Calculated properties

| crystal | space group | case | theory | calculated Eg [eV] | lab value |
|---|---|---|---|---|---|
| MoS2 | - | freestanding sheet, bilayer, 0° twist, S at the hollow site | LDA | 1.1 | - |
| Pt3PdGe4 | Pm | - | PBE | 0.0 | - |
| TiS2 | - | freestanding sheet, 2L, θ = 180°, S atop Ti | LDA (VWN) | 0.0 | - |
| BiSbSeTe2 | - | freestanding sheet, 2L, θ = 180°, Te atop Se | PBE+D3(BJ) | 0.3 | - |
| Ti2AlN | P6_3/mmc | - | PBE | 0.0 | band gap 0 eV (MAX phase, a metal, no gap) |
| HgAlGaS4 | P2 | superlattice with a 2 + 2 repeat | HSE06@PBE | 3.0 | - |
| cubic BaZrO3 | Pm-3m | - | HSE06 | 4.7 | band gap 5.3 eV (cubic perovskite) |
| Zn4TeSSe2 | P3m1 | 1 + 1 superlattice | HSE06@PBE | 1.3 | - |
| ZrS2 | - | freestanding sheet, two stacked monolayers, same orientation, sulfur above deeper-lying sulfur | HSEsol | 1.8 | - |
| MgZnO2 | P-4m2 | - | HSE06@PBE | 3.9 | Mg0.5Zn0.5O (alloy): band gap 4.5 eV (film, metastable solid solution) |
| ScInO3 | P6_3/mmc | - | PBE | 2.4 | - |
| MgZnCd2O4 | P-4m2 | 1 + 1 superlattice | PBE | 0.5 | - |